Calculated properties

InMe3 adsorbed on bare Ni(100) (coverage 1.04 per nm², intact) was studied in r2SCAN+rVV10 (remark: at best metastable, as a reacted form is lower in r2SCAN+rVV10), where its deformation energy of the surface equals 0.14 eV, its deformation energy of the adsorbate equals 0.13 eV, its interaction energy of the deformed adsorbate and surface equals -1.04 eV and its nonlocal dispersion term of the adsorption energy equals -0.42 eV.

Within r2SCAN, zirconium(III) nitride (Fm$\bar{3}$m) (in tension along [221], other stresses relaxed) is found to have a transverse strain (along [1-10], at 30% tensile strain) of -4.5 %, a transverse strain (along [1-10], at 32.5% tensile strain) of -4.4 %, a transverse strain (along [1-10], at 35% tensile strain) of -4.2 % and a transverse strain (along [1-10], at 37.5% tensile strain) of -4.1 %.

Au on Ti's site in rutile TiO2 (P42/mnm) (net spin 1 μB at charge -2 and 0 μB at charge -3, in a metastable form at charge -2) was studied in DD-r2SCAN (remark: depends on the cell's size; the host also self-traps holes; a lower state was found; such barriers missed their lab check, and real ones can be far lower), where its Marcus capture barrier (hole capture at charge -3) equals 1.32 eV.

Within r2SCAN ΔSCF, Ga on Si's site next to interstitial F in 4H-SiC (P63mc) (4H polytype, charge 0, on the Si site with 4 C at 1.89 to 1.90 Å, atom: C with 1 F at 1.47 Å and 3 Si at 1.87 to 1.88 Å, 1.5 Å from the defect) (remark: such values missed their lab check) is found to have a core-level C 1s binding-energy shift (relative to the same site in the perfect crystal) of 2.02 eV, a core-level C 1s binding-energy shift (relative to the mean over C's sites in the perfect crystal) of 2.00 eV, an initial-state part of the C 1s shift (relative to the same site in the perfect crystal) of 1.77 eV and a final-state (screening) part of the C 1s shift (relative to the same site in the perfect crystal) of 0.25 eV.

A surface Ir atom (bonded to O and 9 Ir, and to Ru of the adsorbate; 1.2 Å below the adsorbate-free surface's top heavy atom) beside the adsorbed product of the step Ru(EtCp)2 → Ru(EtCp)* + EtCp* on Ir(111)-(2×2) with 0.25 ML of O in fcc sites (coverage 0.98 per nm²) was studied in r2SCAN ΔSCF on r2SCAN+rVV10 geometries (remark: its lab check passed, but had no case like this; the product may have lower forms), where its core-level Ir 4f7/2 binding energy (from the Fermi level, calibrated to one measured line) equals 60.95 eV, its core-level Ir 4f7/2 binding-energy shift (relative to the substrate's own line) equals 0.14 eV, its initial-state part of the Ir 4f7/2 shift (relative to the substrate's own line) equals 0.09 eV and its final-state (screening) part of the Ir 4f7/2 shift (relative to the substrate's own line) equals 0.05 eV.

A Zn atom (bonded to 4 O; 3.97 Å from the defect) at interstitial H (charge +1; as a hydroxyl; nearest metals Zn at 2.4 Å, In at 2.7 Å, In at 2.7 Å, Zn at 2.9 Å and Zn at 3.0 Å) in amorphous In-Ga-Zn oxide (In:Ga:Zn = 2:1:3) was studied in HSE06 on r2SCAN geometries (remark: such values missed their lab check; a learned potential made the glass), where its quadrupole coupling C_Q of ⁶⁷Zn equals 15.6 MHz.

An O atom (in CO; bonded to C) of reacted CO (turned into C2H3O (with CH3 from the slab, on O)) on (101) facet of SiO$_2$ in the α-cristobalite phase capped with 4.9 OCH$_3$ per nm² (coverage 0.61 per nm²) was studied in r2SCAN on r2SCAN+rVV10 geometries (remark: other products may be lower), where its Bader charge of O (ground state) equals -1.18 e, its Bader charge of O (with the core hole, counting its charge) equals -0.66 e and its adsorbate's gain of Bader electrons with the core hole (which overstates the charge transfer) equals 0.56.

Within BEEF-vdW on rev-vdW-DF2 geometries, an ordered monolayer of the phosphonic acid C6H2F5O3P (R-PO(OH)2 → RPO3H* + ½ H2, R = pentafluorophenyl) on pristine (110) facet of W (4.04 molecules per nm², 2 per cell) (remark: not checked against measurements) is found to have a reaction energy per molecule (from the uncoated surface and the gas, negative if favourable) of -2.53 eV and a work function of the uncoated surface of 5.07 eV.

a vacant Ge site near the interface between a SiO$_2$ layer and the underlying Si$_{0.75}$Ge$_{0.25}$(110) held at the in-plane lattice constant of Si (2.8 Å into the Si0.75Ge0.25 from interface 1, at a site bonded to 4 Si, Fermi level at the VBM of Si0.75Ge0.25, against Ge) was studied in r2SCAN (remark: one site in one model; a nearby site is lower; a lower state of another sort isn't counted; not checked against measurements), where its formation energy (charge +1) equals 4.38 eV and its formation energy (charge -2) equals 4.73 eV.

Within r2SCAN+rVV10, the MoN(0001)/w-Zn$_{0.67}$Mg$_{0.33}$O(0001)/MoN(0001) junction in short circuit with Mo termination of both electrodes (8 cation planes thick, ordered alloy with zigzag chains of the rarer cation, NiAs-type MoN strained to fit the film, single domain, at the interface that the polarization points away from) (remark: not checked against measurements; an interface reacted) is found to have an areal density of contacts from the film's O to the electrode's Mo of 25.7 per nm², a shortest length of contacts from the film's O to the electrode's Mo of 2.07 Å, a mean length of contacts from the film's O to the electrode's Mo of 2.14 Å, an areal density of contacts from the film's Zn to the electrode's Mo of 18.4 per nm², a shortest length of contacts from the film's Zn to the electrode's Mo of 2.77 Å and a mean length of contacts from the film's Zn to the electrode's Mo of 2.98 Å.

AlH(CH$_3$O) adsorbed on Al-terminated D023-ZrAl$_3$(110) was studied in RPBE//rev-vdW-DF2 (remark: the same calculation in rev-vdW-DF2 missed its lab check), where its formation energy (against Al(s), CH4(g), H2O(g) and H2(g)) equals -0.14 eV.

Within r2SCAN molecular dynamics, the recoil ejection of F from the surface of initially bare amorphous InGaZnO4, then modified (added HF: 6.0 per nm²) (kick along the outward normal to the F atom, which has 1 F-Zn and 1 F-In bonds to the surface and lies 0.38 Å below the highest atom, 1.16 nm² cell at 0 K, one trajectory after a recoil of 6.129 eV) (remark: the fragment may still share charge with the slab where its flight was stopped; a learned potential made the glass) is found to have a force pulling the F back (at 6.98 fs) of 2.16 eV/Å, a force pulling the F back (at 14.68 fs) of 2.16 eV/Å, a force pulling the F back (at 21.92 fs) of 1.80 eV/Å, a force pulling the F back (at 30.92 fs) of 1.22 eV/Å, a force pulling the F back (at 41.42 fs) of 0.71 eV/Å and a force pulling the F back (at 53.42 fs) of 0.45 eV/Å.

A freestanding (101) thin film (t = 1.16 nm) of Al3 Hf1 (I4/mmm) (D022 structure, 13 atomic layers, both faces Al-terminated and cut 0.90 Å above the next Al layer, 300 K, current along [1-1-1]) was studied in PBEsol + non-self-consistent spin-orbit coupling on rescaled r2SCAN geometries (remark: not checked against measurements; partly reconstructed from the ideal cut), where its ballistic conductance per width (Fermi level shifted by -0.2 eV) equals 6.80 G₀/nm, its ballistic conductance per width (Fermi level shifted by -0.1 eV) equals 6.20 G₀/nm, its ballistic conductance per width (Fermi level shifted by +0.1 eV) equals 4.28 G₀/nm and its ballistic conductance per width (Fermi level shifted by +0.2 eV) equals 3.75 G₀/nm.

Within RPBE//r2SCAN+rVV10, a rearranged model of NH$_2$- and NH-bearing amorphous Si$_3$N$_4$ with HF adsorbed at an areal density of 6.9 nm⁻² (1.16 nm² cell) (remark: a rebuilt layer, which a real surface needn't reach; one patch of a glass that a learned potential made; the starting surface has a lower form) is found to have a shift of the vacuum level from the unmodified surface (against the potential deep in the slab) of 0.38 eV.

aqueous [Ga(C3H4N2)2(OH)(H2O)3]²⁺ (octahedral, singlet, ligand bound by 2 ring N, protonated at ring N ×2; ligand, in any protonation state: pyrazole) was studied in B3LYP-D4/C-PCM with no outer waters, where its O-H bond length of the most positive H equals 0.973 Å, its zero-point energy equals 618.5 kJ/mol and its coordination number of Ga equals 6.

a short-circuited RuAl(001)/Ga$_{0.67}$Sc$_{0.33}$N(0001)/RuAl(001) capacitor with a wurtzite film and Al-terminated electrodes (8 cation planes thick, ordered alloy with zigzag chains of the rarer cation, CsCl-type RuAl strained to fit the film, abrupt single-domain model, at the interface that the polarization points toward) was studied in r2SCAN+rVV10 (remark: not checked against measurements), where its areal density of contacts from the film's Sc to the electrode's Ru equals 2.3 per nm², its shortest length of contacts from the film's Sc to the electrode's Ru equals 3.72 Å and its mean length of contacts from the film's Sc to the electrode's Ru equals 3.75 Å.

gaseous GeS (name: germanium monosulfide) was studied in G0W0@ωB97X-D3(BJ)//ωB97X-D3(BJ) (remark: not checked against measurements), where its binding energy of occupied level 3 (counted from the highest, with levels of like energy grouped) equals 21.6 eV.

Within HSE06 (relaxed in HSE06) + transition-state theory with r2SCAN prefactors, O-site vacancy in 5:1 Ga:Zn amorphous oxide (cation atomic ratio) (mean over samples) (remark: a learned potential made the glass; not checked against measurements) is found to have a log10 of the defect's diffusivity in cm²/s (charge +2, at 100 °C) of -23.7.

Within optB88-vdW//rev-vdW-DF2, the reaction SiHCl3* → SiCl3* + H* on Si-terminated tetragonal WSi2(112) precovered with 6.4 Br per nm² (1.24 nm² cell) (remark: the same calculation in rev-vdW-DF2 missed its lab check on clean surfaces' barriers; the layer has a lower arrangement that the search missed; the barrier may be too high, as the path starts above the reactants' lowest state; the surface itself rearranges; the layer rearranges into a higher form than its reference, and a lower one may exist) is found to have an energy of the transition state relative to the gas-phase reactant of 1.12 eV and an energy of the transition state less that on the clean surface, both relative to the gas of 1.11 eV.

A surface O atom (bonded to 3 La, and to Hf of the adsorbate; 0.3 Å below the adsorbate-free surface's top heavy atom) beside the adsorbed product of the step O-H* + O-Hf(C5H5)(NMe2)2* → (O)2Hf(C5H5)(NMe2)* + HNMe2 (earlier: HfCp(NMe2)3 binds at O-H and loses NMe2 as HNMe2) on hydroxyl-covered hexagonal La$_2$O$_3$(0001) bearing 10.0 OH groups per square nanometer (coverage 0.83 per nm²) was studied in r2SCAN+rVV10 (remark: one of several forms of this termination; the surface is metastable, as it has a lower form; the product may have lower forms), where its shortest bond length O-La equals 2.49 Å, its longest bond length O-La equals 2.97 Å and its bond length O-Hf (to the adsorbate) equals 1.93 Å.

Within ωB97X-D3(BJ), the gas-phase reaction SnCl$_2$ + (CH$_3$)$_3$CNH$_2$ → Sn((CH$_3$)$_3$CNH)Cl + HCl is found to have a Sn-N distance (new bond in the first product) of 2.00 Å, a Sn-N Mayer bond order (new bond in the first product) of 1.07, a Hirshfeld charge on the Sn in the first product of 0.39 e, a H-Cl distance (new bond in the second product) of 1.28 Å and a H-Cl Mayer bond order (new bond in the second product) of 0.99.

A surface Mo atom (bonded to O and 10 Mo, and to Cl of the adsorbate; 1.1 Å below the adsorbate-free surface's top heavy atom) beside intact adsorbed MoOCl4 on Mo(110) surface with a 1/2 ML (2×1) oxygen overlayer in threefold sites (coverage 0.89 per nm²) was studied in r2SCAN ΔSCF on r2SCAN+rVV10 geometries (remark: its lab check passed, but had no case like this; partly dissociated, with a bond stretched by over 18%; at best metastable, as a reacted form is lower), where its core-level Mo 3d5/2 binding energy (from the Fermi level, calibrated to one measured line) equals 228.21 eV, its core-level Mo 3d5/2 binding-energy shift (relative to the substrate's own line) equals 0.31 eV, its initial-state part of the Mo 3d5/2 shift (relative to the substrate's own line) equals 0.43 eV and its final-state (screening) part of the Mo 3d5/2 shift (relative to the substrate's own line) equals -0.12 eV.

A substitutional S atom ($\mathrm{S_{Si}}$) in diamond cubic elemental silicon (Fd$\bar{3}$m) (charge +1, spin 1/2, about Td symmetry, nucleus: Si with 4 Si at 2.36 Å, 6.59 Å from the atom with the most spin, mean of 12 alike) was studied in r2SCAN on HSE06 geometries (remark: the isotropic part lacks core polarization), where its isotropic ²⁹Si hyperfine coupling a equals -3.19 MHz and its axial ²⁹Si hyperfine coupling b (A∥ = a + 2b) equals 0.01 MHz.

Within RPBE, diffusion of the interstitial O along the coincidence interface of Si-terminated NiSi2(111) with N-terminated TiN(111) (matched at 7:12 surface cells, rotated by 10.9°, TiN strained by -2.8% and -2.8%) (remark: the same calculation in r2SCAN missed its lab check; an idealized interface; some host atoms leave their sites in the lowest form) is found to have a migration barrier (along [-101]) of 1.44 eV, a migration barrier (along [1-21]) of 1.44 eV, a migration barrier in the easiest direction minus the bulk's of 0.60 eV and a migration barrier in the easiest direction minus the bulk's, plus the segregation energy of -1.05 eV.

Within r2SCAN with a full core hole, an O atom (neighbours Ga at 1.86 Å (which has 4 O), Ga at 1.88 Å (4 O), Ga at 1.89 Å (5 O)) in a-InGaZnO (In:Ga:Zn = 1:4:1) (defect-free, quenched sample 4, 1 eV broadening, energy scale calibrated to ZnO's measured peak) (remark: such values missed their lab check; a learned potential made the glass) is found to have an onset of the O K-edge absorption (where the cross-section reaches 0.25 Mb) of 532.98 eV, a centroid of the O K-edge absorption (over 528 to 548 eV) of 538.81 eV, a peak energy of the O K-edge absorption (1st of 2 peaks) of 534.7 eV and a peak energy of the O K-edge absorption (2nd of 2 peaks) of 538.2 eV.

Within r2SCAN with HSE06 band edges + a polaron self-interaction correction, a Bi-on-C substitution ($\mathrm{Bi_{C}}$) in silicon carbodiimide nitride (Aea2) (remark: spin-orbit coupling matters here, and is left out; the host's gap may be too narrow; this method missed its lab check) is found to have a transition level above valence band (0/-1) of 2.55 eV and a transition level below conduction band (0/-1) of 3.22 eV.

the vapor-phase conversion of MoO$_2$F$_2$ and SiH$_2$I$_2$ into MoO$_2$FI and SiH$_2$FI by exchange of ligands was studied in ωB97M-V//ωB97X-D3(BJ), where its Eckart tunneling factor at the highest transition state (100 °C) equals 1, its Eckart tunneling factor at the highest transition state (200 °C) equals 1, its Eckart tunneling factor at the highest transition state (300 °C) equals 1 and its Eckart tunneling factor at the highest transition state (400 °C) equals 1.

Within HSE06 (relaxed in HSE06), a V_O+2H complex in a-InGaO (In:Ga = 1:1) (mean over sites) (remark: a learned potential made the glass; not checked against measurements) is found to have a lowest single-hop barrier (charge 0, H moves among the metals) of 1.06 eV.

Within optB86b-vdW on r2SCAN geometries, a Sn-on-Ta substitution ($\mathrm{Sn_{Ta}}$) in N2 Ta1 Ti1 (I4$_1$/amd) (an ordered alloy) (remark: not checked against measurements) is found to have a solution energy (against bulk Sn and bulk Ta) of 5.09 eV.

Within HSE06-D3(BJ)//r2SCAN+rVV10 with a ωB97M-V cluster correction, the reaction GeCl2(g) → GeCl2* (addition to dangling bonds; the Ge atom bridges the two sites) at the two atoms of one dimer (bare Ge and bare Ge) on otherwise Cl-covered Ge(001)-2×1 (2.56 nm² cell) (remark: not checked against measurements) is found to have a reaction energy (from the separated reactants to the product) of -0.91 eV.

The reaction Zr-O + NH3 → Zr-NH2 + H-O of one molecule with one Zr-O bond in Zr$_2$Al$_2$O$_7$ glass (at one 2.03 Å bond picked for a low transition state and for a low product, with the attacked Zr bonded to 7 O, and the leaving O to 1 Al and 2 Zr at angles of 104° and 129° to the bond) was studied in transition-state theory on r2SCAN+rVV10 (remark: not checked against measurements; a learned potential made the glass; other bonds change too; may be several orders of magnitude too high; the search is unsure in glasses with a metal; the attacked bond doesn't fully break; no tunnelling or back reaction), where its log10 of the rate per bond in s⁻¹ (in equilibrium with the gas at 1 bar, 25 °C) equals -14.3.

Within ωB97M-V//ωB97X-D3(BJ), the gas-phase oxidative addition RhCp + H2S → RhHCp(SH) (remark: this method missed its lab check on activation energies; part of the path wasn't followed, so the barrier may be higher) is found to have a transition-state enthalpy at 298 K (relative to the separated reactants, triplet path) of -77.6 kJ/mol.